DFT results

B2GP-PLYP-D3(BJ)//ωB97X-D3(BJ) gives F atom elimination from SF$_{3}$ upon gas-phase electron capture to leave the SF$_{2}$⁻ anion (remark: not checked against measurements) a thermochemical threshold energy at 0 K of 0.84 eV.
PBE0-D3(BJ)//ωB97X-D3(BJ) predicts that the loss of Cl⁻ from CClBr$_{3}$ on gas-phase electron attachment to leave neutral CBr$_{3}$ (remark: not checked against measurements) has a thermochemical threshold energy at 0 K of -0.72 eV.